Simulation summary

Q: What does r2SCAN+rVV10 give for TlGaTe2 in I4/mcm?
A: The energy of formation is -0.04 eV per atom.

Q: What does r2SCAN+rVV10 give for tetragonal Pb2ZnCdSb4 in I-4?
A: The energy of formation is 0.04 eV per atom.

Q: What does HSEsol give for monoclinic IrGa4Mg3Ag8F28 in Pm?
A: The energy of formation is -2.24 eV per atom.

Task: estimate the HSE06+D3 result for chalcopyrite SnBeAs2.
Answer: energy of formation -0.23 eV per atom